Task: estimate the DFT-PBEsol result for S1 Sb1 Sc1 Te2 in Pm, no. 6.
Answer: calculated Eg (direct) 0.904 eV